r²SCAN run on In3Y4BN8 in No. 156, at 5 GPa finished: electron effective mass m* = 0.14 m₀
HSE06 run on CsRbLi2SSe in No. 38 (remark: doubtful) finished: hole effective mass (harmonic mean over directions) = 1.338 m₀
r2SCAN+D3(BJ) run on rhombohedral bismuth telluride, +0.8% uniaxial strain along [0001] finished: hole effective mass (harmonic mean over directions) = 0.187 m₀; vs expt.: unstrained Bi2Te3 (R-3m): hole mass 0.21 m_e (300 K)
TASK run on YZn2O6 in P-31m (remark: doubtful: the cells may be in different spin or electronic states, so their differences needn't come from the stated change) finished: average DOS within approximately ±0.2 eV of the Fermi level = 1.277 states/eV per atom
rVV10 run on C4H6O2 in No. 14, at 6 GPa finished: hole effective mass (harmonic mean over directions) = 2.927 m₀
evGW0@r2SCAN run on I2Br in No. 5, +0.5% uniaxial strain along [100] (remark: doubtful: the step to a band edge, which was taken from another method's bands, may not hold here) finished: computed minimum vertical band gap = 3.065 eV
PBEsol run on Ru2As3Bi in No. 6 finished: reflectance (589 nm) = 50.17 %, refractive index at 589 nm = 5.173, k (589 nm) = 1.848, refractive index at 193 nm = 1.160, k (193 nm) = 2.525
PBEsol run on W3MoO12 in No. 47, -1.6% biaxial strain in the (010) plane finished: strain energy Es = 10.53 meV per atom, average in-plane normal stress (+ tensile, − compressive) = -7.550 GPa